{"formula": "amorphous oxide of In and Zn in the atomic ratio 1:2", "case": "Zn atom (neighbours O at 2.02, 2.06, 2.08 and 2.31 Å; H at 1.65 Å; nearest metal Zn at 3.02 Å; 1.65 Å from the defect) at interstitial H (charge -1; as H on metal; nearest metals Zn at 1.7 Å, Zn at 1.8 Å, In at 2.9 Å, Zn at 3.0 Å and Zn at 3.2 Å)", "xc": "HSE06 ΔSCF on r²SCAN geometries", "remark": "not checked against measurements; a learned potential made the glass; usually not the lowest form at this charge; without the cell's charged background, about 0.2 eV higher per unit of positive charge", "EB(Zn 2p) − ⟨EB(Zn 2p, defect-free film)⟩ [eV]": -0.03}
{"formula": "CuAu-I GaAlAs2", "case": "substitutional vanadium impurity at the Ga site, an ordered alloy, with the pure elements as reservoirs", "xc": "r²SCAN with HSE06 band edges", "remark": "not checked against measurements", "formation energy ΔEf with the Fermi level at the center of the bandgap [eV]": 0.79, "q minimizing the formation energy E_f(q) at EF = Eg/2 above the VBM [e]": 0.00}
{"formula": "interstitial H in amorphous In-Ga-Sn-Zn oxide (In:Ga:Sn:Zn = 2:1:1:2)", "case": "145-atom sample no. 2, Fermi level at the conduction band minimum, against ½H2", "xc": "DD-PBE0", "remark": "a learned potential made the glass; the activation energy is too high, to judge by measurements on In-Ga-Zn oxides", "E_f + Em (lowest formation energy, long-range migration barrier), q = +1 [eV]": 0.58}
{"formula": "N on Si's site with added H near the interface of pseudomorphic Si0.75Ge0.25 on Si(001)", "case": "0.3 Å into the Si0.75Ge0.25 from interface 1", "xc": "HISS", "remark": "one site in one model; one charge is only metastable; the passivant doesn't stay bonded at the defect; the same calculation in HSE06 missed its lab check", "(+1/0) charge transition level above the VBM of Si0.75Ge0.25 [eV]": -0.18, "(0/-1) charge transition level above the VBM of Si0.75Ge0.25 [eV]": 1.42}
{"formula": "α-Al2O3", "sg": "R-3c", "case": "O vacancy complexed with a substitutional Zn impurity at the Al site, charge 0, spin 1/2, about C1 symmetry, nucleus: O with 3 Al at 1.80 to 1.94 Å and 1 Zn at 2.17 Å, 2.17 Å from the atom with the most spin", "xc": "HSE06", "remark": "the sign means little, as η is near 1", "¹⁷O CQ [MHz]": 2.75, "EFG asymmetry parameter η": 0.91}
{"formula": "intermediate in the aqueous oxidation of the Si-H bond of Si(SiH3)2F-H (a cluster model of silicon) by H2O2 with HCl", "case": "3 further explicit waters, etchant at 1 mol/L, its parts already together, multistep oxidation; at this point: adduct", "xc": "B3LYP-D4/C-PCM", "r(Si–H_leaving) [Å]": 1.490, "Si-O bond length (entering group) [Å]": 1.960, "angle between the newly formed bond and the leaving-group bond [°]": 80}
{"formula": "the aqueous equilibrium [Ru(C2HO4)(H2O)5]⁺ ⇌ [Ru(C2O4)(H2O)4] + H2O + H⁺", "case": "ligand, in any protonation state: oxalate", "xc": "PBE0-D3(BJ)/SMD//B3LYP-D4 with 12 explicit outer waters", "remark": "the same calculation in ωB97M-V/SMD missed its lab check; the method's mean absolute error on like measurements is 2.2 log units", "pK_a at 25 °C": 0.1}
{"formula": "H3O⁺-assisted hydrolysis of InCl2(H2O)–OIn(OH)2(H2O) (a cluster mimicking In2O3) at the In–O bond in water", "case": "3 further explicit waters, etchant at 1 mol/L, hydrolysis", "xc": "PBE0-D3(BJ)/SMD//B3LYP-D4", "remark": "this method missed its lab check; includes the metal's uptake of water; the metal may hold too few waters; forms with a further bridge, which can be much lower, were left out", "reactant-complex free energy at 25 °C, referenced to the free reactants [kJ mol⁻¹]": -55.3, "activation free energy ΔG‡ for breaking the In-O bond at 25 °C (referenced to infinitely separated reactants) [kJ mol⁻¹]": -23.8, "G(product complex) − G(separated reactants) at 25 °C [kJ mol⁻¹]": -35.8}
{"formula": "Ga-As bond breaking by OH⁻(aq) in GaAs modeled as a Ga(OH)2(H2O)-AsH2 cluster", "case": "no further explicit waters, etchant at 1 mol/L, hydrolysis", "xc": "DLPNO-CCSD(T)/CBS//B3LYP-D4 plus ωB97M-V/SMD solvation", "remark": "this method missed its lab check; the change with temperature is unreliable; the metal has fewer neighbors than in many solids, so may react far more easily than its film; the metal may hold too few waters; with so few waters the barrier may be far off; ωB97M-V's barriers on metals are below measured ones", "per-bond log10 TST rate (rate in s⁻¹) for 1 M etchant at T = 80 °C": -2.0}
{"formula": "hafnium zirconium oxide (HfZrO4)", "sg": "Pc", "case": "substitutional S impurity at the O site, on the O site with 2 Hf + 1 Zr neighbours at a mean 2.11 Å, net spin 0 μB at charge +2 and 1 μB at charge +1, in a metastable form at charge +1", "xc": "HISS", "remark": "one charge is never the lowest (negative U); this method missed its lab check", "(2+/+) CTL above the VBM [eV]": 3.02, "(2+/+) CTL below the CBM [eV]": 3.48}
{"formula": "single Nb adatom on bare W-terminated WC(0001)", "xc": "transition-state theory on r²SCAN+rVV10", "remark": "this method missed its lab check on barriers", "jump rate per path along the easiest diffusion direction at 25 °C [s⁻¹]": 530000, "jump rate per path along the easiest diffusion direction at 100 °C [s⁻¹]": 1.2e+07, "jump rate per path along the easiest diffusion direction at 250 °C [s⁻¹]": 4.2e+08, "jump rate per path along the easiest diffusion direction at 400 °C [s⁻¹]": 3.1e+09}
{"formula": "monoclinic HfO2", "case": "H at an interstitial site complexed with a substitutional S impurity at the O site, on the O site with 3 Hf neighbours at a mean 2.08 Å, net spin 1 μB at charge 0 and 0 μB at charge -1", "xc": "HSE06", "remark": "one charge is never the lowest (negative U); such barriers missed their lab check, and real ones can be far lower", "classical electron-capture energy barrier from the crossing of the configuration-coordinate curves, initial charge 0 [eV]": 0.14, "Marcus barrier height for electron trapping at the defect with charge 0 [eV]": 0.22}